DFT results

We ran PBEsol ΔSCF on r²SCAN+rVV10 geometries on a Cl atom (in Cl4Si2; bonded to Si; one of 4 alike) of reacted Si2Cl6 (split into Cl4Si2 (on O) and 2 × Cl (on Hf)) on hydroxylated m-HfO₂(1̄11) with 2.3 terminal OH, 2.3 bridging OH and 2.3 H₂O per nm² (θ = 0.76 nm⁻²) (remark: not checked against measurements; other products may be lower) and found that its core-level Cl 2p3/2 binding-energy shift (relative to Cl bonded to Si in gaseous Si2Cl6) is -1.95 eV.